Computed values

MACE-MPA-0 (machine-learned potential) predicts that MnFeCoNi [Pmm2] (+1.6% axial strain in the [100] direction) has a strain energy Es of 0.916 meV/atom and a tension-positive uniaxial stress of 1.456 GPa. GGA-PBEsol predicts that CuPt-ordered In0.5Ga0.5Sb [R3m] (biaxial ε∥ = -2%, (0001) plane) has a strain energy Es of 8.158 meV/atom and a direction-averaged in-plane stress σip (positive for tension) of -2.087 GPa. PET-OMAD-S (machine-learned potential) predicts that Zr5SiN8 [R-3m] (remark: without LO-TO splitting) has a highest optical phonon frequency at Γ of 803 cm⁻¹. GGA-PBE predicts that Mg3SSeTe [P3m1] has a lattice constant a of 4.277 angstrom, a c of 10.55 angstrom, a density ρ of 3.096 g/cm3, an average nearest-neighbor distance of 2.567 angstrom, a shortest center-to-vertex distance in the Te coordination polyhedron of 2.731 angstrom and a longest Te–neighbour distance in the first coordination sphere of 2.805 angstrom.